Simulation summary

When a neutral Te-on-Sb antisite defect (Te_Sb) in Ba4SbTe2Br (I4/mmm, #139) (40-atom cell, chemical potentials of the pure elements) is calculated with GGA-PBEsol (remark: doubtful), the E_form is -1.24 eV.
When a neutral Ti-on-Al antisite defect (Ti_Al) (next to 8 Al and 4 Mo) in Ti2MoAl5 (P4/mmm, #123) (32-atom cell, chemical potentials of the pure elements) is calculated with DFT-LDA (remark: doubtful: it includes the strain energy of another functional's geometry), the E_form is -0.50 eV.
We ran optB88-vdW on a neutral missing Lu atom (V_Lu) (next to 6 Se) in ordered LuSe0.75S0.25 (Pm-3m, #221) (32-atom cell, chemical potentials of the pure elements) (remark: doubtful: it includes the strain energy of another functional's geometry) and found that its E_form is -0.75 eV.
We ran AM05 on a neutral P-on-As antisite (next to 4 In) in In7AlP4As4 (Cmm2) (32-atom cell, from the pure elements) (remark: doubtful: it includes the strain energy of another functional's geometry) and found that its E_form is -0.01 eV.